Calculated properties

Calculations on Co diffusion by exchange with a vacancy in NbC [Fm-3m] (C-site substitutional–vacancy pair, vacancy also on the C site) with r2SCAN yield a Bader charge of Co (at the transition state) of -0.93 e, a magnetic moment of Co (at the transition state) of 0.0 μB, a relaxation volume (at the transition state) of 11.1 Å³, a shortest Co-C distance (at the transition state) of 1.96 Å and a shortest Co-Nb distance (at the transition state) of 2.30 Å.

Calculations on interstitial Co in amorphous GeSe2 (q = -1, average of the lowest-energy sites of the cells) with r2SCAN (remark: a learned potential made the glass; the guest binds to a flaw of the glass in some cells; charge or spin leaves the guest in some cells) yield a Bader charge of Co of 0.51 e and a net spin moment of 1.3 μB.

With r2SCAN, we obtain for one excess Co atom in methyl-terminated silicate glass (SiCOH) having 2 methyl groups per 3 Si atoms (charge state q = 0, arithmetic mean over cells) (remark: the glass is a bond-switching model; charge or spin leaves the guest in some cells; an electronic state is unsure; a saddle is unconfirmed) a Bader charge of Co (at the transition state of migration) of 0.50 e, a net spin moment (at the transition state of migration) of 2 μB, a distance from Co to its nearest atom (at the transition state of migration) of 1.52 Å and a strain energy of the glass (at the transition state of migration) of 3.68 eV.

Calculations on Co diffusing interstitially in Ti2CN [I41/amd] (atomically ordered alloy) with r2SCAN yield a Bader charge of Co (at the transition state) of 0.12 e, a magnetic moment of Co (at the transition state) of 0.0 μB, a relaxation volume (at the transition state) of 16.2 Å³, a shortest Co-N distance (at the transition state) of 1.78 Å, a shortest Co-C distance (at the transition state) of 1.81 Å and a shortest Co-Ti distance (at the transition state) of 1.87 Å.

With r2SCAN, we obtain for an extra Co atom in fluorosilicate glass (SiOF) with 7% F (charge +1, mean over cells) (remark: the glass is a bond-switching model) a Bader charge of Co (at the start of migration) of 0.82 e, a net spin moment (at the start of migration) of 2 μB, a distance from Co to its nearest atom (at the start of migration) of 2.06 Å and a strain energy of the glass (at the start of migration) of 0.54 eV.

Calculations on a Co atom (bonded to 7 C) of intact adsorbed CoCp(CO)2 on bare alpha-Al2O3 (0001) (θ = 0.73 nm⁻²) with r2SCAN on r2SCAN+rVV10 geometries (remark: less sure, as electrons probably drifted into a level that the hole pulls down) yield a Bader charge of Co (with the core hole, counting its charge) of 0.49 e and an adsorbate's gain of Bader electrons with the core hole (which overstates the charge transfer) of 0.18.

Calculations on a surface Co atom (bonded to 9 Co, and to Si and Cl of the adsorbate; 0.2 Å above the adsorbate-free surface's top heavy atom) beside reacted SiCl4 (split into Cl2Si (on Co) and 2 × Cl (on Co)) on bare Co(0001) surface (θ = 1.19 nm⁻²) with r2SCAN on r2SCAN+rVV10 geometries (remark: other products may be lower) yield a Bader charge of Co (ground state) of 0.01 e, a Bader charge of Co (with the core hole, counting its charge) of -0.07 e, a local spin moment of Co (ground state) of 1.60 μB and a local spin moment of Co (with the core hole) of 0.35 μB.

With r2SCAN, we obtain for Co diffusion by exchange with a vacancy in ZrN [Fm-3m] (Zr-site substitutional–vacancy pair, vacancy also on the Zr site) a Bader charge of Co (at the transition state) of 0.67 e, a magnetic moment of Co (at the transition state) of 1.81 μB, a relaxation volume (at the transition state) of -0.2 Å³ and a shortest Co-N distance (at the transition state) of 2.06 Å.

Calculations on one Co atom on free-standing graphene with a divacancy (where it lands) with r2SCAN+rVV10 yield a Bader charge of Co of 0.84 e and a shortest Co-C distance of 1.93 Å.

With r2SCAN, we obtain for Co diffusing interstitially in TiB2 [P6/mmm] a Bader charge of Co (in the lowest state) of -0.39 e, a magnetic moment of Co (in the lowest state) of 0.0 μB, a relaxation volume (in the lowest state) of 15.5 Å³, a shortest Co-Ti distance (in the lowest state) of 1.89 Å and a shortest Co-B distance (in the lowest state) of 1.90 Å.

Calculations on a surface Co atom (bonded to 7 Si, and to C of the adsorbate; 0.3 Å below the adsorbate-free surface's top heavy atom) beside intact adsorbed CO on CoSi2(111) without adsorbates, its outer trilayer consisting of one Co plane between two Si planes (θ = 0.91 nm⁻²) with r2SCAN on r2SCAN+rVV10 geometries yield a Bader charge of Co (ground state) of -0.67 e and a Bader charge of Co (with the core hole, counting its charge) of -0.47 e.

Calculations on Co on W's site at the top of the slip by 1/2[11-1] on (112) in W [Im-3m] with r2SCAN yield a Bader charge of Co (on the site nearest the fault plane) of -0.32 e, a distance from Co to its nearest atom (on the site nearest the fault plane) of 2.58 Å, a Bader charge of Co (far from the fault) of -0.10 e, a distance from Co to its nearest atom (far from the fault) of 2.735 Å and a relaxation volume (far from the fault) of -3.4 Å³.

With r2SCAN+rVV10, we obtain for single Co atom on Se-deficient freestanding monolayer 1H-WSe2, one Se atom removed from the top surface (at its adsorption site for approach from above) a Bader charge of Co of 0.07 e, a Hirshfeld moment of Co of 1.60 μB, a net spin moment of 1 μB and a shortest Co-W distance of 2.48 Å.

With r2SCAN, we obtain for Co on Ti's site at the top of the slip by 1/2[1-10] on (110) in TiN [Fm-3m] a Bader charge of Co (on the site nearest the fault plane) of 0.86 e, a distance from Co to its nearest atom (on the site nearest the fault plane) of 1.948 Å, a Bader charge of Co (far from the fault) of 0.97 e, a distance from Co to its nearest atom (far from the fault) of 2.15 Å and a relaxation volume (far from the fault) of -0.6 Å³.

With r2SCAN, we obtain for interstitial Co in amorphous HfO2 (q = -1, average of the lowest-energy sites of the cells) (remark: a learned potential made the glass) a Bader charge of Co of -0.05 e and a net spin moment of 0 μB.

Calculations on one Co atom on free-standing monolayer 1T-HfS2 with one S vacancy in the upper face (where it lands from above) with r2SCAN+rVV10 yield a Bader charge of Co of -0.05 e, a shortest Co-S distance of 2.39 Å and a shortest Co-Hf distance of 2.68 Å.